Q: What does PBEsol give for Al3As2P (I-4m2) (uniaxial strain ε = +0.75% along [100])?
A: The V/N is 22.2 Å^3/atom.